Within r²SCAN, In1 N4 Nb1 W1 in R3 is found to have a magnetization M of 0.00 Bohr magnetons per atom. Within HSE06, potassium hexachloromanganate(IV) (K₂MnCl₆) in Fm3̄m is found to have a magnetization M of 0.00 Bohr magnetons per atom. Within r2SCAN+rVV10, Pt2In2Te5 in P-3 is found to have a magnetization M of 0.00 Bohr magnetons per atom. TiNb3Fe4Al16 in P4/mmm was studied in r²SCAN (remark: the magnetic order is undecided), where its magnetization M equals 0.35 Bohr magnetons per atom. Within r2SCAN+rVV10, Pt1 Te4 Ti2 in P2₁/m (remark: the magnetic order is undecided) is found to have a magnetization M of 0.28 Bohr magnetons per atom. Au1 Rh3 Y2 Zn2 in P4/mmm was studied in r2SCAN+rVV10, where its magnetization M equals 0.00 Bohr magnetons per atom. Within r²SCAN, magnesium aluminate (MgAl₂O₄) in Pmn2₁ is found to have a magnetization M of 0.00 Bohr magnetons per atom. Mg2 O7 Sb2 in P1̄ was studied in r²SCAN, where its magnetization M equals 0.00 Bohr magnetons per atom. F6 Hf1 V1 in R3̄ was studied in r²SCAN, where its magnetization M equals 0.00 Bohr magnetons per atom. PtAu2ZrO5 in Pmn21 was studied in r²SCAN, where its magnetization M equals 0.01 Bohr magnetons per atom. Within r²SCAN, C1 Fe2 Mo3 in P4₁32 is found to have a magnetization M of 0.87 Bohr magnetons per atom. Within r²SCAN, Cl2 Cs2 I4 Sn1 in I4/mmm is found to have a magnetization M of 0.00 Bohr magnetons per atom. Within HSE06, O6 Sn1 Tc2 in P4₂/mnm is found to have a magnetization M of 0.00 Bohr magnetons per atom. TiCrSi2 in Immm was studied in r²SCAN, where its magnetization M equals 0.00 Bohr magnetons per atom. Fe1 Te4 in P2₁/c was studied in r2SCAN+rVV10, where its magnetization M equals 0.00 Bohr magnetons per atom. O1 Zn3 in Pc was studied in r²SCAN, where its magnetization M equals 0.00 Bohr magnetons per atom. Within r2SCAN+rVV10, iron(III) selenide (Fe₂Se₃) in C2/m is found to have a magnetization M of 0.00 Bohr magnetons per atom. Within r²SCAN, SrMoSiO6 in P1 is found to have a magnetization M of 0.00 Bohr magnetons per atom. Within r²SCAN, La3 O4 in R3̄m is found to have a magnetization M of 0.00 Bohr magnetons per atom. N4 Nb2 Ni1 in P1̄ was studied in r²SCAN, where its magnetization M equals 0.00 Bohr magnetons per atom. Mn3IrSn in P213 was studied in r²SCAN, where its magnetization M equals 0.00 Bohr magnetons per atom. Within r2SCAN+U, NaCe2Cl6 in P42/m (remark: the magnetic order is undecided) is found to have a magnetization M of 0.33 Bohr magnetons per atom. Ga2 O7 Si2 in P1̄ was studied in r²SCAN, where its magnetization M equals 0.00 Bohr magnetons per atom. Ca2Cu3Mn3Tc8O24 in P-4m2 was studied in r2SCAN+U (remark: the magnetic order is undecided), where its magnetization M equals 0.35 Bohr magnetons per atom. Bi1 Ga1 S5 Ti1 in Pna2₁ was studied in r2SCAN+rVV10, where its magnetization M equals 0.00 Bohr magnetons per atom. Within r2SCAN+rVV10, Ge1 Mn2 Se6 Ta1 in P312 (remark: the magnetic order is undecided) is found to have a magnetization M of 0.08 Bohr magnetons per atom. Within PBEsol, Co5 Mg1 Ni4 Y2 in R3m (remark: the magnetic order is undecided) is found to have a magnetization M of 0.00 Bohr magnetons per atom. Ba2 Ni1 O6 Se1 in P6₃mc was studied in HSE06, where its magnetization M equals 0.00 Bohr magnetons per atom. Within r2SCAN+rVV10, B2 Fe3 Pt1 in Amm2 is found to have a magnetization M of 0.00 Bohr magnetons per atom. Cu3 Li4 Na7 Sn1 Te9 in C222₁ was studied in HSEsol, where its magnetization M equals 0.00 Bohr magnetons per atom. Mo2 Ni1 O7 in I4₁/amd was studied in r2SCAN+U+rVV10, where its magnetization M equals 0.00 Bohr magnetons per atom. Ni3 O5 Zr1 in P2₁/c was studied in r2SCAN+U, where its magnetization M equals 0.00 Bohr magnetons per atom.